Calculated properties

| Compound | Space group | Theory | Remark | Magnetic moment per atom [μ_B/atom] |
|---|---|---|---|---|
| monoclinic Pd₉Zn₉Si₂ | No. 14 | r2SCAN | - | 0.0 |
| BePdCl6 | P1 | r2SCAN | - | 0.0 |
| monoclinic LiBTeO₅ | No. 14 | r2SCAN | - | 0.0 |
| Rb2SrHfO4 | P2/c | r2SCAN+rVV10 | - | 0.0 |
| trigonal Ni₂Se₃ | No. 163 | r2SCAN+rVV10 | - | 0.1 |
| triclinic Ca₃Al₂Te₂O₁₂ | No. 1 | r2SCAN | - | 0.0 |
| hexagonal La₅Ni₂Si₃ | No. 176 | r2SCAN | the magnetic order is undecided | 0.1 |
| monoclinic BaB₄N₅H | No. 14 | r2SCAN | - | 0.0 |